Simulation summary

Formula, Case, Method, Remark, Result
unmodified platinum (111), "ordered monolayer of the phosphonic acid C11H25O3P (R-PO(OH)2 → RPO3H* + ½ H2, R = undecyl), 4.28 molecules/nm², 2 per cell", rev-vdW-DF2, this kind of calculation missed its lab check; such tilts were far too large, mean chain tilt from the substrate normal 39.5 °
AlN, "sulfur incorporated on the nitrogen sublattice next to sulfur incorporated on the nitrogen sublattice, charge -1, spin 1/2, about Cs symmetry, nucleus: Al with 4 N at 1.89 to 1.91 Å, 2.64 Å from the atom with the most spin, mean of 2 alike", PBEsol on HSE06 geometries, -, quadrupole coupling constant C_Q(²⁷Al) 1.27 MHz; net unpaired spin inside the atomic Voronoi polyhedron 0.097 electrons
unmodified aluminum (111), "ordered monolayer of the amine C4H11N (R-NH2 → RNH2*, R = butyl), 4.84 molecules/nm², 1 per cell", optB88-vdW on rev-vdW-DF2 geometries, not checked against measurements; noisy by about 0.05 eV, work function of the bare surface 4.26 eV
a-InGaZnO (In:Ga:Zn = 1:1:4), "O atom (neighbours Ga at 1.92 Å (which has 4 O), Zn at 1.96 Å (4 O), Zn at 2.03 Å (3 O), Zn at 2.15 Å (5 O); 2.89 Å from the defect) at an O vacancy (charge 0; the missing O was bonded to 1 Ga and 2 Zn; nearest metals Ga at 1.5 Å, Zn at 1.7 Å, Zn at 2.2 Å, Zn at 3.1 Å and Zn at 3.2 Å), smeared by 1 eV, energy axis anchored to the peak position measured for ZnO", LAK with a full core hole on r²SCAN geometries, such values missed their lab check; a learned potential made the glass, oxygen K-edge photoabsorption onset (defined by σ reaching 0.25 Mb) 531.89 eV; center of gravity of the O K-edge absorption from 528 to 548 eV 538.57 eV; oxygen K-edge absorption peak energy (1st of 3 peaks) 535.4 eV; O K-edge NEXAFS peak energy (2nd peak out of 3) 537.1 eV; O K-edge XANES peak position (peak 3 of 3) 540.0 eV
gas-phase ion-pair formation e⁻ + Zr(NMe2)(OH)3 → Zr(OH)3⁻ + NMe2⁺ (rearranged) + e⁻, -, ωB97M-V//ωB97X-D3(BJ), not checked against measurements, reaction threshold energy from thermochemistry at 0 K 9.18 eV
"scission of Ti(CH3)Cl3* into TiCl3* and CH3* on Si-terminated TiSi2 (111) in the C54 structure, precovered with 5.9 I atoms per nm²", in-plane cell area 1.36 nm², RPBE//rev-vdW-DF2, "the layer has a lower arrangement that the search missed; only an estimate, as no saddle converged; it binds differently on the clean surface", "change in apparent activation energy relative to the clean surface, both measured from the gas phase 0.74 eV"
F_O defect in a-Ga-Zn-O (Ga/Zn = 1/5), "O site, originally CN = 3 with r(O–Zn) = 1.88, 1.90 Å and r(O–Ga) = 1.98 Å", HISS, a learned potential made the glass; not checked against measurements; one site in one model, "Fermi level, counted upwards from the conduction band minimum, at which the ion takes two electrons and parts into a neutral O vacancy and a distant ion (charge +1) 0.15 eV"
Cu(111) (clean surface), "C atom (bonded to O and Co, and to Cu of the surface; one of 4 alike) of intact adsorbed dicobalt hexacarbonyl tert-butylacetylene, coverage = 0.67/nm2", r²SCAN on r²SCAN+rVV10 geometries, "partly dissociated, with a bond stretched by over 18%", "Bader atomic charge q(C) in the electronic ground state 0.84 e; Q_Bader of C (final state, incl. core-hole charge) 0.18 e; adsorbate's uptake of Bader electrons in response to core ionisation (overstates the charge transfer) 0.93; spread of initial-state C 1s binding-energy shifts over like sites (maximum minus minimum) 0.17 eV"
H_i close to the Ge(110)–GeO2 boundary, "4.8 Å into the amorphous GeO2 from interface 2, bonded to 1 O at charge +1, bonded to 1 O at charge -1, Fermi level at the VBM of Ge, against H2 molecules", r2SCAN, "one site in one model; the H stays a proton, with its electrons on the stack's own atoms; its depth differs with its charge; not checked against measurements", "ΔE_f, charge state -1 1.39 eV"
β-Ga2O3, "gallium-site vacancy next to calcium incorporated on the gallium sublattice, Ga sites with 4 O ligands, mean bond length 1.84 Å, and 6 O ligands, mean bond length 2.00 Å, net spin moment 0 μB when the charge is -2 and 1 μB when it is -3, metastable geometry at charge -2", HISS, "one charge is never the lowest (negative U); may be a broken-symmetry spin state; the pair isn't bound at some charges; an unsure charge correction; the host also self-traps holes; such barriers missed their lab check, and real ones can be far lower", Marcus barrier for hole capture in charge state -3 0.11 eV
diffusion of the interstitial O along the coincidence interface of Si-terminated CoSi2(111) with two sheets of graphene, "supercell with 3:7 surface unit cells, rotation angle 10.9°, in-plane strains in graphene of 0.1% and 0.1%", rev-vdW-DF2, the same calculation in r2SCAN missed its lab check; an idealized interface, "migration energy along [-101] 0.58 eV; migration energy along [1-21] 0.58 eV; lowest-direction migration energy relative to bulk -0.30 eV; migration barrier in the easiest direction minus the bulk's, plus the segregation energy -1.68 eV"
"H-terminated diamond(100)-(2×1), one H per dimer atom", "etch step (*C)2(*CH)CH + CH3(g) → (*C)2(*CH)C• + CH4(g) (CH3• taking H), simulation cell of 1.01 nm²", transition-state theory on RPBE//r²SCAN+rVV10, r2SCAN+rVV10 missed its lab check on barriers; semilocal DFT tends to lower or remove radicals' barriers, log10 of the reaction rate per free site in s⁻¹ from the gas phase at 1 Torr and 25 °C -4.8; log10 of the reaction rate per free site in s⁻¹ from the gas phase at 1 Torr and 250 °C -1.1; log10 of the reaction rate per free site in s⁻¹ from the gas phase at 1 Torr and 600 °C 1.0
ZnSe, "titanium incorporated on the zinc sublattice, total magnetization (μB): 0 for q = +2, 1 for q = +1", r2SCAN, "such barriers missed their lab check, and real ones can be far lower", "classical thermal barrier for electron capture from the 1D configuration-coordinate model, starting charge state +2 1.11 eV; Marcus barrier height for electron trapping at the defect with charge +2 1.21 eV; classical hole trapping barrier from configuration-coordinate potential energy curves, defect charge +1 before capture 0.00 eV; Marcus barrier for hole capture in charge state +1 0.00 eV"
"fourth transition state in the aqueous cleavage of the Si-O bond of Si-OH at a corner of the cage Si4O6, whose other corners bear H (a cluster model of SiO2) by water (helped by H3PO4)", "3 further explicit waters, etchant at 1 mol/L, associative path; at this point: Si-O breaks", ωB97M-V/SMD//B3LYP-D4, -, Wiberg bond index of the Si–O bond to the leaving group 0.15; IAO charge on the central Si atom 1.90 e; IAO partial charge of the leaving oxygen atom -0.75 e
gas-phase reaction Al(iPr-amd)I2 → Al(CH3)I2 + CH3CH(CH3)NC(CH3)NCHCH3, "iPr-amd: N,N'-diisopropylacetamidinate", PBE0-D3(BJ), "the same calculation in ωB97M-V missed its lab check on main-group barriers; the saddle lies below the separated products; a bond opens before this saddle, over an unknown barrier", ΔS‡ at 298 K and 1 bar for one step -17 J/(mol K)
GaP, "nitrogen incorporated on the phosphorus sublattice next to magnesium incorporated on the gallium sublattice, charge -1, C3v symmetry, local vibrational mode: the 2nd highest of 3, mainly a stretch of Mg-N", PBEsol at r²SCAN's lattice, -, harmonic wavenumber for a supercell of 64 lattice sites with single-k-point sampling 488 cm⁻¹